Calculated properties

1. TiN (Fm-3m), [010] step on the (100) surface, unreconstructed, monatomic step, from vicinal (601), terrace width 12.6 Å: PBEsol (remark: rough, as it depends on the slab's thickness; such dipoles came out smaller than the few measured ones) electric dipole moment of one repeat length of step (positive for work function change ΔΦ < 0) 0.008 D
2. clean (111) facet of Cu, reaction TaCl5 → TaCl4* + Cl*, lateral cell area: 0.88 nm²: r2SCAN+rVV10 dTS(Ta–Cl) of the bond cleaved in the reaction 3.07 Å, lower bound on the magnitude of the imaginary vibrational frequency at the transition state 92 1/cm, zero-point correction to the TS energy referenced to the separated reactants -0.01 eV
3. InGaZnO4 with an amorphous structure, In atom (bonded to 5 O; 3.87 Å from the defect) at interstitial H (charge +1; as a hydroxyl; nearest metals Zn at 2.3 Å, Zn at 2.4 Å, Zn at 2.5 Å, In at 2.5 Å and In at 2.7 Å): HSE06 on r2SCAN geometries (remark: such values missed their lab check, which had only other elements; a learned potential made the glass; the sign means little, as η is near 1) nuclear quadrupole interaction constant C_Q(¹¹⁵In) 280 MHz
4. bare rutile TiO2(110), reaction SiMe3(NMe2) → SiMe3* + NMe2* (dissociative adsorption), 1.15 nm² slab cell: rev-vdW-DF2//r2SCAN+rVV10 (remark: r2SCAN+rVV10 missed its lab check on barriers; sensitive to the slab's thickness) Ea (relative to the adsorbed state) 0.94 eV, ΔE‡ measured from the infinitely separated reactants 0.02 eV, reverse barrier 1.79 eV, Ea,overall (largest energy increase from any state to a later one) 0.94 eV
5. gas-phase dissociation SbCl2(NMe2) → SbCl2 + NMe2: PBE0-D3(BJ)//ωB97X-D3(BJ) (remark: not checked against measurements) bond dissociation energy D_0 2.29 eV
6. isolated neutral Tc–Os atom pair, lowest-energy electronic solution found: scalar-relativistic r2SCAN energy of the highest occupied orbital at an internuclear distance of 0.8 Å -3.63 eV, energy of the highest occupied orbital at an internuclear distance of 0.9 Å -3.74 eV, energy of the highest occupied orbital at an internuclear distance of 1 Å -4.26 eV, energy of the highest occupied orbital at an internuclear distance of 1.1 Å -4.02 eV, energy of the highest occupied orbital at an internuclear distance of 1.2 Å -3.76 eV, energy of the highest occupied orbital at an internuclear distance of 1.3 Å -3.80 eV
7. zinc blende AlSb, Ru at the Al position: DD-RSH-CAM (remark: spin-orbit coupling matters here, and is left out; less sure for a partly filled d or f shell) (0/+) CTL above the VBM 0.46 eV, (0/+) CTL below the CBM 1.33 eV
8. lone Pt ad-atom on Rh(100): transition-state theory on RPBE with r2SCAN+rVV10's prefactor (remark: the same calculation in r2SCAN+rVV10 missed its lab check on barriers) per-path rate constant for hopping in the lowest-barrier direction at 25 °C 0.0041 s⁻¹, per-path rate constant for hopping in the lowest-barrier direction at 100 °C 3.7 s⁻¹, per-path rate constant for hopping in the lowest-barrier direction at 250 °C 8700 s⁻¹, per-path rate constant for hopping in the lowest-barrier direction at 400 °C 640000 s⁻¹